DFT results

Q: What does DD-PBE0 on HSE06 geometries give for a vanadium atom occupying an In lattice site in bixbyite indium sesquioxide (charge 0, spin 1, on the In site with 6 O at a mean 2.19 Å, about C2 symmetry, nucleus: V with 6 O at 2.02 to 2.15 Å, part of the defect and with the most spin) (remark: transition-metal guests' couplings missed their lab check; the orbital term is left out, and may be large)?
A: The isotropic hyperfine constant a_iso of vanadium-51 is -130 MHz and the A_dip(⁵¹V) (A∥ = A_iso + 2A_dip) is 20.0 MHz.

Q: What does HSE06 on r2SCAN geometries give for a Ga atom (bonded to 4 O; 3.49 Å from the defect) at an O vacancy (charge +2; the missing O was bonded to 1 In, 1 Ga and 2 Zn; nearest metals Zn at 2.2 Å, Zn at 2.4 Å, Ga at 2.5 Å, In at 2.6 Å and Ga at 3.5 Å) in InGaZnO4 (amorphous) (remark: such values missed their lab check; a learned potential made the glass)?
A: The ⁷¹Ga C_Q is -16.9 MHz.

Q: What does harmonic transition-state theory on RPBE//rev-vdW-DF2 give for the reaction H2O2* → 2 OH* on Ir(111) precovered with 1.9 (Cp) per nm² (1.61 nm² cell) (remark: the layer has a lower arrangement that the search missed; any barrier to entering the layer is left out)?
A: The base-10 logarithm of the reaction probability per incident gas molecule at 300 °C, if not blocked by the layer is -3.8.

Q: What does HSE06 (partly with r2SCAN force constants) + T-matrix and Boltzmann transport give for Ta on C's site in 4H-SiC (P63mc) (4H polytype, quasi-cubic (k) C site, charge +3, Ta relaxed off the site, like an interstitial beside a vacancy, no free-carrier scattering, averaged over directions) (remark: the same calculation in r2SCAN missed its lab check on dopants that give free carriers; the defect's scattering is probably a little low; rough, as it's largely extrapolated to long waves; from a small supercell, whose images affect the defect strongly)?
A: The κph (T = 300 K, n_def = 1 × 10²¹ cm⁻³) is 29.4 W/(m K).

Q: What does LAK with a full core hole on r2SCAN geometries give for a random O atom in amorphous gallium zinc oxide with an atomic Ga:Zn ratio of 5:1 (defect-free) (remark: such values missed their lab check; a learned potential made the glass)?
A: The O K-edge XAS centroid (528–548 eV, 1 eV broadening, calibrated to the measured ZnO peak, averaged over the 26 O sites bonded to 3 Ga) is 538.88 eV and the E_centroid (O K-edge XAS, 528–548 eV, 1 eV broadening, calibrated to expt. ZnO peak, avg. of the 6 sites bonded to 3 Ga + 1 Zn) is 538.98 eV.

Task: estimate the DFT (LDA) result for layered hexagonal ZnO with In donors on 8.33% of the cation sublattice and compensating metal-site vacancies on 4.17% of it, flat layers imposed (stress-free, one quasi-random Zn42In4O48 cell) (remark: not checked against measurements).
Answer: relative energy with respect to the wurtzite phase 79.8 meV per formula unit

Q: What does HSE06 ΔSCF on r2SCAN geometries give for Bi on Si's site next to Se on Si's site in diamond cubic Si (Fd-3m) (charge +1, atom: Bi with 3 Si at 2.63 Å and 1 Se at 3.21 Å, part of the defect) (remark: such values missed their lab check, which had only other elements; one k-point can split like atoms by about 0.3 eV; the frozen core may make Bi's shifts too large)?
A: The Bi 4f core-level shift with respect to Bi_Si in the +1 charge state is -0.77 eV.

Q: What does RPBE on r2SCAN geometries give for vacancy-mediated migration of In in cubic hafnium monocarbide (HfC) (Fm-3m, no. 225) (on C's site, paired with a vacancy of C) (remark: not checked against measurements; activation energies built on it missed their lab check)?
A: The 3D migration barrier is 3.41 eV and the peak energy of the highest impurity–vacancy exchange step, measured from the most strongly bound impurity–vacancy pair is 2.18 eV.

Q: What does DFT-HSE06 give for migration of the Cd_{Be}–V_{Be} pair in bromellite (beryllia) (path: the lowest for long-range travel within one plane, charge -2) (remark: a rival form or path lies close; not checked against measurements)?
A: The lowest eigenvalue of the saddle-point elastic dipole tensor relative to the orientation-averaged ground state (positive for lattice expansion) is -6.7 eV, the intermediate principal value of the saddle-point elastic dipole tensor relative to the orientation-averaged ground state (positive = expansive) is 3.6 eV and the largest principal value of the saddle-point elastic dipole tensor relative to the orientationally averaged ground-state dipole tensor (positive for lattice expansion) is 7.3 eV.

Task: estimate the harmonic transition-state theory on optB88-vdW//rev-vdW-DF2 result for SiH2Cl2* ⟶ SiHCl2* + H* on a 8.9 nm⁻² Cl-precovered, Si-terminated IrSi(011) surface (b < a < c) (1.57 nm² cell) (remark: the same calculation in rev-vdW-DF2 missed its lab check on clean surfaces' barriers).
Answer: log10(k1/s⁻¹), forward step, T = 200 °C -0.6, log10(k1/s⁻¹), forward step, T = 300 °C 1.4, log10(k1/s⁻¹), forward step, T = 400 °C 2.9 and base-10 logarithm of the reaction probability per incident gas molecule at 300 °C, if not blocked by the layer -11.1

Q: What does TASK give for a V_O–N pair near the amorphous Al2O3/β-Ga2O3(-201) heterointerface (1.1 Å into the amorphous Al2O3 from interface 1) (remark: one site in one model; one charge is only metastable; the glass itself may hold the carrier; the same calculation in HSE06 missed its lab check)?
A: The (+3/+2) charge transition level above the VBM of β-Ga2O3 is -0.15 eV and the (+1/0) charge transition level above the VBM of β-Ga2O3 is 0.62 eV.

Q: What does harmonic transition-state theory on RPBE//rev-vdW-DF2 give for the decomposition of adsorbed Rh(Me-amd)(CO)2 into Rh(CH3NC(CH3)NCH2)(CO)2* plus H* on rhodium ((111) facet) preloaded with 11.4 Al per square nanometre (1.57 nm² cell, Me-amd: N,N'-dimethylacetamidinate) (remark: the layer has a lower arrangement that the search missed; the surface itself rearranges; the search may have missed a lower arrangement of the layer; may be too fast, as any rise to the separated fragments isn't counted)?
A: The log10 of the fraction of gas-phase collisions with the surface that lead to reaction at 300 °C is -0.1.

Q: What does r2SCAN+rVV10 give for the band of the bend of CH bonded to two C and Ru (mixed with the C-C stretch of CH bonded to two C and Ru; the 3rd highest in wavenumber of 7 such; one mode per cell) at the reacting site after the step C5H5* → C5H4* + H* (earlier: Cp is adsorbed alone) on Ru(0001) with no preadsorbed species (1.0 nm² cell) (remark: not checked against measurements; the product may have lower forms)?
A: The IIR per cell (E ⊥ surface) is 0.1 km/mol.

Task: estimate the DFT-r2SCAN result for a Ga atom (bonded to 5 O; 3.38 Å from the defect) at interstitial H (charge -1; as H on metal; nearest metals Zn at 1.7 Å, Ga at 1.9 Å, Zn at 2.4 Å, Ga at 2.5 Å and In at 3.4 Å) in amorphous In-Ga-Zn-O (In:Ga:Zn = 1:2:1) (remark: such values missed their lab check; a learned potential made the glass; usually not the lowest form at this charge).
Answer: ⁷¹Ga C_Q 17.2 MHz and quadrupolar asymmetry parameter ηQ 0.63

Task: estimate the r2SCAN on HSE06 geometries result for Ti_{Mg} in B1 magnesia (charge 0, spin 1, about C2h symmetry, nucleus: O with 6 Mg at 2.10 to 2.11 Å, 4.7 Å from the atom with the most spin, mean of 12 alike) (remark: in a test radical the isotropic part was over 25% off the all-electron value).
Answer: isotropic ¹⁷O HFCC -0.42 MHz and ¹⁷O anisotropic HFCC A_aniso (A∥ = A_iso + 2A_aniso) -0.13 MHz

Q: What does r2SCAN+rVV10 give for a gain peak (mostly the O-H stretch of weakly hydrogen-bonded OH bonded to Si and Sn) in the infrared difference spectrum (after less before, reacting groups only, field normal to the surface, 20 cm-1 line width) of the step Sn-O-H* + HfCl4 → Sn-O-HfCl3* + HCl (earlier: SnCl4 binds at O-H and loses Cl as HCl, then H2O replaces the grafted group's Cl with OH, releasing HCl (three times)) on OH-terminated α-cristobalite SiO2(101) with 4.9 single Si-OH groups per nm² (1.6 nm² cell) (remark: such values missed their lab check in r2SCAN+rVV10; the product may have lower forms)?
A: The harmonic normal-mode frequency is 3501 cm^-1.

Task: estimate the HSE06 on r2SCAN geometries result for an O atom (bonded to 1 In and 2 Ga; to 2 Ga without the defect; 3.70 Å from the defect) at interstitial H (charge +1; as a hydroxyl; nearest metals Ga at 2.2 Å, In at 2.6 Å, In at 3.0 Å, Ga at 3.1 Å and In at 3.2 Å) in amorphous indium gallium oxide with an atomic In:Ga ratio of 3:1 (remark: such values missed their lab check; a learned potential made the glass).
Answer: ¹⁷O quadrupolar coupling constant C_Q 4.70 MHz

Task: estimate the DFT-HSE06 result for Au_{i} in α-gallium(III) nitride (charge 0, spin 1/2, about C1 symmetry, nucleus: N with 4 Ga at 1.90 to 1.96 Å, 1.9 Å from the atom with the most spin).
Answer: p contribution to the site's PAW-sphere spin magnetisation 0.044 electrons

Task: estimate the LDA on r2SCAN+rVV10 geometries result for a theta-Al2O3 (001) slab model (space group C2/m, 4 cation layers, no substrate) (indexed on a 11.8 × 2.9 × 5.6 Å cell, bare) (remark: not checked against measurements; it may have no barrier to the lower form; only metastable).
Answer: vacuum-level difference ΔE_vac between the two sides (absolute value) 2.23 eV

Task: estimate the ωB97M-V//r2SCAN+rVV10 result for the reaction O-H* + ZnEt2 → O-ZnEt* + C2H6 (first ligand exchange) on hydroxylated monoclinic HfO2(-111), with 2.3 terminal OH, 2.3 bridging OH and 2.3 H2O per nm² (1.31 nm² cell) (remark: r2SCAN+rVV10 missed its lab check on barriers; other bonds change too).
Answer: activation energy with respect to the adsorbed reactant 0.70 eV, energy of the transition state above the separated reactants -0.41 eV, ΔE‡_rev (adsorbed products) 1.29 eV and energetic span δE, max(Ej − Ei) with state j after state i, desorption included 0.70 eV

Q: What does DFT-r2SCAN give for a free-standing 2.92 nm thick (111) film of TaN (Fm-3m) (23 atomic layers, both faces Ta-terminated, 300 K, current along [10-1]) (remark: not checked against measurements)?
A: The ballistic Landauer conductance per width is 35.4 G₀/nm, the ballistic conductance per unit cross-sectional area is 0.940 ×10¹⁵ S/m², the ballistic conductance per unit area normalised by its bulk value is 0.571 and the ratio of electrical conductivity to that of the bulk for a common constant relaxation time is 0.396.

Q: What does RPBE//rev-vdW-DF2 give for Ru(CO)5* dissociation to Ru(CO)4* and CO* on the Al-terminated RuAl(100) surface at a precoverage of 16.1 H nm⁻² (1.61 nm² cell) (remark: any barrier to entering the layer is left out)?
A: The ETS relative to the gas-phase reactant is -0.35 eV.

Task: estimate the LC-ωPBE + transition-state theory with a kT/h prefactor result for an O₂Si-back-bonded Si dangling bond near the SiO2/Si(111) interface (1.4 Å into the amorphous SiO2 from interface 1, total charge 0, reaction: Si• + H2O → Si-OH + H) (remark: one path at one site in one model; the bonds that change differ from those named; the released atom ends up bonded, not free; an end point may not be fully relaxed; the path dips below its end; only one step of a longer route, starting from an intermediate; not checked against measurements).
Answer: log10 k_−1 (k_−1 in s⁻¹, reverse step, ZPE-corrected) at 125 °C 4.4 and log10 k_−1 (k_−1 in s⁻¹, reverse step, ZPE-corrected) at 400 °C 8.1

Q: What does RPBE on rescaled r2SCAN geometries give for a freestanding 1.01 nm thick membrane with (110) surface orientation, made of cubic triniobium aluminide (Nb3Al) (Pm-3n, no. 223) (11 atomic layers, both faces Nb-terminated and cut 0.92 Å above the next Al layer, 300 K, current along [1-10]) (remark: not checked against measurements; functionals differ widely on its moments)?
A: The ballistic conductance per unit width for a Fermi level shift of -0.2 eV is 9.42 G₀/nm, the ballistic conductance per unit width for a Fermi level shift of -0.1 eV is 9.00 G₀/nm, the ballistic conductance per unit width for a Fermi level shift of +0.1 eV is 6.51 G₀/nm and the ballistic conductance per unit width for a Fermi level shift of +0.2 eV is 4.31 G₀/nm.